Computed values

| formula | space group | functional | remark | volume [Å³ per atom] |
|---|---|---|---|---|
| In2AlN3 | P-3m1 | PBEsol | - | 11 |
| U2Pt2In | P4/mbm | PET-OMat-S (machine-learned potential) | not the ground state | 22 |